DFT results

According to DFT (PBEsol), a neutral Zn vacancy in Hf2CuZn6 (space group P-3m1) (27-atom cell, from the pure elements) has an energy of formation of 0.95 eV.
According to DFT (PBEsol), a neutral Ti vacancy (14-fold site) in tetragonal GaTi5Si2 (space group I4/mcm) (32-atom cell, from the pure elements) has an energy of formation of 3.16 eV.
According to DFT (PBEsol), a neutral Pt vacancy (site 1 of 3) in rhombohedral Pt3Hf2Mg2 (space group R3m) (28-atom cell, from the pure elements) has an energy of formation of 3.75 eV.
According to vdW-DF-C09, a neutral O vacancy (next to 1 Sn) in cubic Sn3SrBa4O12 (space group Im-3m) (40-atom cell, from the pure elements) (remark: doubtful: it includes the strain energy of another functional's geometry) has an energy of formation of 0.25 eV.
According to r2SCAN+D3(BJ)-ATM, a neutral O vacancy in tetragonal ZrOS (space group P4/nmm) (24-atom cell, from the pure elements) has an energy of formation of 4.92 eV.
At the r2SCAN meta-GGA level, a neutral La vacancy (14-fold site) in orthorhombic AgLa6Mg5 (space group Cmmm) (36-atom cell, from the pure elements) shows an energy of formation of 1.92 eV.
According to HSE06 hybrid DFT, a neutral S-on-Se antisite (6-fold site) in monoclinic Ge8SSe2Te5 (space group Pm) (32-atom cell, from the pure elements) has an energy of formation of 0.11 eV.
According to PET-OMAD-S (machine-learned potential), a neutral Ge vacancy in orthorhombic SnGeSi6 (space group Amm2) (64-atom cell, from the pure elements) has an energy of formation of 2.79 eV.
At the r2SCAN+SOC level, a neutral Te-on-In antisite (6-fold site) in monoclinic Ga2In2S3Te (space group Pm) (32-atom cell, from the pure elements) shows an energy of formation of 2.21 eV.
At the DFT (PBEsol) level, a neutral interstitial F atom in monoclinic Na3BS3 (space group C2/c) (28-atom cell, from the pure elements) shows an energy of formation of -1.82 eV.
According to HSE06 hybrid DFT, a neutral Ta-on-Nb antisite (site 1 of 5) in TaNb5V2C4 (space group Pm) (24-atom cell, from the pure elements) (remark: doubtful: it includes the strain energy of another functional's geometry) has an energy of formation of -0.18 eV.
At the r2SCAN meta-GGA level, a neutral Al vacancy in rhombohedral Al2Ti3Hf2C3 (space group R-3m) (40-atom cell, from the pure elements) shows an energy of formation of 2.96 eV.
According to HSE06 hybrid DFT, a neutral Mg-on-Na antisite in monoclinic MgNaSO4F (space group C2/c) (32-atom cell, from the pure elements) (remark: doubtful: it includes the strain energy of another functional's geometry) has an energy of formation of 3.51 eV.
At the SOGGA11 level, a neutral Ir vacancy in orthorhombic IrCa2Sr (space group Cmcm) (24-atom cell, from the pure elements) (remark: doubtful: it includes the strain energy of another functional's geometry) shows an energy of formation of 1.07 eV.
At the SG4 level, a neutral Ga-on-Zn antisite in monoclinic Ga6ZnCa2 (space group C2/m) (36-atom cell, from the pure elements) (remark: doubtful: it includes the strain energy of another functional's geometry) shows an energy of formation of -0.10 eV.
According to DFT-LDA, a neutral As vacancy (site 1 of 3) in trigonal Al6PAs3Sb2 (space group P3m1) (48-atom cell, from the pure elements) (remark: doubtful: it includes the strain energy of another functional's geometry) has an energy of formation of 3.49 eV.
According to DFT (PBEsol), a neutral S vacancy (4-fold site) in tetragonal AuHf4S8 (space group I-4m2) (26-atom cell, from the pure elements) has an energy of formation of 1.79 eV.
According to vdW-DF2, a neutral Hg-on-Zn antisite (site 2 of 3) in monoclinic Zn3Hg3SeTe5 (space group Pm) (24-atom cell, from the pure elements) has an energy of formation of 1.22 eV.
At the HSE06 hybrid DFT level, a neutral La vacancy (6-fold site) in hexagonal Ni3PdLaB (space group P6/mmm) (36-atom cell, from the pure elements) (remark: doubtful: it includes the strain energy of another functional's geometry) shows an energy of formation of 3.19 eV.
According to optB88-vdW, a neutral B vacancy in MgB2F8 (space group C2/m) (33-atom cell, from the pure elements) (remark: doubtful: it includes the strain energy of another functional's geometry) has an energy of formation of 13.12 eV.
At the HSE06 hybrid DFT level, a neutral Mg-on-Ca antisite (17-fold site) in monoclinic In8Mg3Ca3 (space group C2/m) (28-atom cell, from the pure elements) (remark: doubtful: it includes the strain energy of another functional's geometry) shows an energy of formation of 1.58 eV.
According to r2SCAN+D3(BJ), a neutral S vacancy (site 1 of 4) in monoclinic Sn3TiS4Se4 (space group Pm) (24-atom cell, from the pure elements) has an energy of formation of 1.93 eV.
According to DFT (PBEsol), a neutral O vacancy in hexagonal AlCaAsO (space group P6_3mc) (32-atom cell, from the pure elements) has an energy of formation of 5.62 eV.
At the r2SCAN meta-GGA level, a neutral Au-on-Cu antisite (next to 1 Au, 1 Cu and 6 Sn) in trigonal Bi2Sn2Cu3Au (space group P3m1) (32-atom cell, from the pure elements) shows an energy of formation of -0.26 eV.